First-principles data

Hg4Ca3Sr3 in Amm2 / r2SCAN / electronic DOS in a window of about ±0.4 eV centered on the Fermi energy 0.770 states/eV per atom
Sn3SeTe2 (10-10) surface in P-3m1, t_film = 15.1 Å / PBEsol / surface energy σ 0.40 J m⁻²
PdPtSi2 in Pmc21, Si-site As (As_Si) (next to 4 Pd, 2 Pt and 2 Si), 1 of 16 replaced / r2SCAN+D3(BJ)-ATM (remark: doubtful: it includes the strain energy of another functional's geometry) / energy of substitution 0.89 eV
cubic AlSb / PBE0 / computed E_g 2.59 eV; vs measured: band gap 1.6 eV (sphalerite, 298 K)
NiPtS2 in R3m, free-standing 2D crystal, layer number N = 1 / PBE (remark: doubtful: it includes the strain energy of another functional's geometry) / E_form -0.20 eV/atom
B2 ZnY in Pm-3m / rSCAN / computed E_g 0.00 eV; vs measured: band gap 0 eV (a metal, no gap)
ZrLu (010) surface in Cm, t_film = 6.6 Å / PBEsol / surface energy σ 1.47 J m⁻²
Si2GeSn in R3m / PET-OMat-S (machine-learned potential) / V/N 24.7 A^3/atom
AlIn4PAs4 in Imm2 / r2SCAN / ρ_calc 5.088 g/cm³ / ⟨d_NN⟩ 2.545 Å / cell length a 4.217 Å / unit-cell edge length b 21.20 Å / cell parameter along the c axis 5.965 Å / average bond length from In to its 4 closest atoms 2.623 Å
Al3Ba3Si2Ge in R32 / r2SCAN / electronic DOS in a window of about ±0.4 eV centered on the Fermi energy 0.484 states/eV per atom / mixing enthalpy with respect to P-6m2 BaAlGe and P-6m2 BaAlSi -0.403 meV/atom
α-SnSe, free-standing 2D crystal, 2 ML / PBE0@PBE / computed smallest direct gap 1.850 eV; vs measured: bulk SnSe (orthorhombic, Pnma): smallest direct gap 1.2 eV (300 K)
trigonal Te in P3121, (0001) surface, 11.9 Å film / LDA / surface energy σ 0.40 J m⁻²
NbTiO4 (100) surface in I-4m2, t_film = 5.9 Å / WC / work function Φ 3.67 eV
orthorhombic PtSi (001) surface, t_film = 12.0 Å / PBEsol / work function Φ 4.78 eV; vs measured: PtSi (Pnma): work function 5.4 eV (approximate mid-value of reported values)
ZnMg5O6 in Cmmm, neutral Mg monovacancy (V_Mg) (site 1 of 3), calculated in a cell of 24 atoms / PBEsol (remark: doubtful: the moment doesn't fit the electron count, so bands are partly filled on this k-mesh) / net magnetic moment of the simulation cell (spin only) 1.875 μB / largest local magnetic moment (spin contribution) 0.199 μB
ZnCdBe2Te4 in Cm / PET-OMat-S (machine-learned potential) / modulus of rigidity (Hill average) 24.80 GPa / isotropic Young's modulus in the Voigt–Reuss–Hill (VRH) scheme 63.20 GPa